Calculations on PbZn2S3 (P3m1, #156) with MACE-MPA-0 (machine-learned potential) yield an enthalpy of formation of -0.60 eV per atom.
With GGA-PBEsol, we obtain for Rb3K2LiSb2 (R-3m) a volume of 38.6 Å^3/atom.
Calculations on Hf4Zr4Mo3WIr4 (P-43m, #215) with r²SCAN-L yield a density of electronic states g(E) within roughly 0.4 eV on either side of the Fermi level of 0.808 states/eV per atom.
Calculations on WTa2Co (R-3m) with AM05 (remark: doubtful: it includes the strain energy of another functional's geometry) yield an enthalpy of formation of 0.30 eV per atom.
Calculations on Ti2Se3Te (R3m) with HSE (remark: doubtful) yield a computed electronic band gap of 0.41 eV.
With HSE, we obtain for Hf3Sn (P63/mmc) a volume of 21.6 Å^3/atom.
Calculations on HfZrSi4C6 (Cm, #8) (+2% biaxial (001) strain at constant perpendicular cell length) with r²SCAN yield an electron effective mass m* of 0.34 m_0.
With HISS+SOC, we obtain for YNi2B2 (Fddd, #70) a density of electronic states g(E) within roughly 0.2 eV on either side of the Fermi level of 0.345 states/eV per atom.
With MACE-MPA-0 (machine-learned potential), we obtain for Si3O4 (Pbam) a compression modulus of 104 GPa.
With revPBE0, we obtain for BaRa2Al3Si3H3 (R3) a computed electronic band gap of 1.93 eV.
With PET-OMat-S (machine-learned potential), we obtain for B20 CoGe (P213) (+1.5% biaxial strain in the (111) plane) a volume of 12.7 Å^3/atom.
Calculations on Mg3Y4Co2 (P2/m, #10) (uniaxial strain ε = -1.5% along [100]) with LDA yield a density of electronic states g(E) within roughly 0.2 eV on either side of the Fermi level of 0.891 states/eV per atom.